CHf$_2$Se MAX phase
functional: GGA-PBEsol
second-order elastic constant C$_{33}$: 330.1 GPa
second-order elastic constant C$_{44}$: 148.1 GPa
VRH Poisson's ratio: 0.211
polycrystalline longitudinal elastic wave velocity v$_l$: 5.310 km s⁻¹
v$_t$ (polycrystal): 3.212 km s⁻¹
Debye temperature (elastic): 424.4 K